Simulation summary

[DFT (LDA)] Zr4TeSe3 [I4mm]: density of states N(E) averaged over approximately E_F ± 0.4 eV = 0.556 states/eV per atom, alloy formation enthalpy from the P4/nmm parent compounds ZrTe and ZrSe = 21.16 meV/atom
[PBEsol0] AlSiP [R3m, no. 160], +2.25% equibiaxial strain in (11-20), other strain components zero: theoretical band gap = 2.3 eV
[DFT-r2SCAN] MoW2Ta3 [P4/mmm, no. 123]: lowest q = 0 optical phonon frequency ν_opt (minus sign if imaginary) = 64.79 cm-1
[DFT-PBEsol] 4H-SiC, -1% (11-20) biaxial strain: E(ε) − E(0) = 4.049 meV/atom, mean biaxial stress (tension positive) = -5.609 GPa
[vdW-DF3-opt2] AlCu2Ta [Fm-3m, no. 225]: volume = 14 A^3/atom
[DFT-HSE06] Ba2GeSe4 [P2_1/m, no. 11]: lowest q = 0 optical phonon frequency ν_opt (minus sign if imaginary) = 16.28 cm-1
[vdW-DF2] AlLaCO [P6_3mc, no. 186] (remark: without LO-TO splitting): top zone-centre optical mode = 718 cm-1
[DFT (LDA)] Al2AsSb [I-42d] (remark: doubtful): CBM effective mass = 0.33 mₑ
[DFT-PBEsol] Ca4SOF4 [C2/m, no. 12] (remark: without LO-TO splitting): top zone-centre optical mode = 369 cm-1
[SevenNet-l3i5 (machine-learned potential)] Ca4N2ClI [R-3m, no. 166], -2.4% (11-20) biaxial strain: volume = 21 A^3/atom
[rVV10] VWS3Se [P3m1, no. 156], +1% (0001) biaxial strain: total magnetic moment per atom = 0.1 μB/atom
[DFT-HSE06] Ba3CaFe2O9 [P-3m1] (remark: not the ground state): theoretical band gap = 1.1 eV
[DFT-r2SCAN] AlCuRh2 [P4/mmm, no. 123]: volume = 13 A^3/atom
[optPBE-vdW] CuNbTi [P4/nmm, no. 129]: volume = 16 A^3/atom
[DFT-HSE06] CuNiO2 [Pmmm] (remark: doubtful: it relaxed to a cell whose proportions differ from the given one's by over 8%): total magnetic moment per atom = 0.2 μB/atom
[DFT-r2SCAN] IrNbGe [P-6m2, no. 187]: in-plane ρ_0 × λ (⊥ c) = 21.44 10⁻¹⁶ Ω m², ρλ figure of merit for c-axis transport = 28.06 10⁻¹⁶ Ω m²
[AM05] YSrNO [P4/mmm, no. 123], using the CaYNO cell parameters (remark: doubtful: the gap is so narrow that the bands may be crossed or inverted): theoretical smallest valence-to-conduction band gap at the same k-point = 0.150 eV
[DFT (LDA)] AuAs [Cmcm, no. 63], using the AuSb cell parameters: density of states N(E) averaged over approximately E_F ± 0.2 eV = 0.441 states/eV per atom, mean Fermi speed = 5.879 10⁵ m/s
[DFT-r2SCAN] Si2CSn [Fmm2, no. 42], +1.5% (010) biaxial strain: lowest q = 0 optical phonon frequency ν_opt (minus sign if imaginary) = 135.6 cm-1
[HSEsol] NaRbKSb [F-43m]: theoretical smallest valence-to-conduction band gap at the same k-point = 0.753 eV, hole effective mass m_h* harmonically averaged over directions = 1.994 mₑ
[DFT (LDA)] ordered WS0.5Se1.5 [P-1, no. 2] (remark: doubtful: it includes the strain energy of another functional's geometry): ΔE_f = -0.6 eV per atom
[WC] NbNi2 [Immm]: density of states N(E) averaged over approximately E_F ± 0.2 eV = 0.737 states/eV per atom, mean Fermi speed = 3.589 10⁵ m/s
[DFT-PBEsol] FeIr5 [Cmmm]: density of states N(E) averaged over approximately E_F ± 0.4 eV = 1.077 states/eV per atom, isotropic shear modulus μ (Hill approximation) = 212.2 GPa, Young's modulus E in the Hill approximation = 520.6 GPa, largest local magnetic moment (spin contribution) = 2.040 μB, Voigt-Reuss-Hill Poisson ratio ν_VRH = 0.227, v_L (polycrystal) = 5.381 km/s
[SevenNet-0 (machine-learned potential)] Sn2InMgBa [I-4m2, no. 119]: stiffness matrix element C44 = 6.08 GPa, Voigt-Reuss-Hill Poisson ratio ν_VRH = 0.391, v_L (polycrystal) = 2.818 km/s, polycrystalline transverse sound velocity = 1.192 km/s, Debye characteristic temperature from elastic data = 127.7 K